Simulation summary

r2SCAN gives a neutral N monovacancy in RbC₂N₂I₃ (Pmmn) (supercell of 32 atoms) (remark: doubtful: differences from other cells or methods may come from unequal k-meshes, smearings or other settings) a max. atomic spin moment m_s of 0.619 Bohr magnetons.
r²SCAN+SOC predicts that a (112̄0)-oriented surface of CaIrGaAl (R3m) (film thickness 8.5 Å) has a work function φ of 4.06 eV.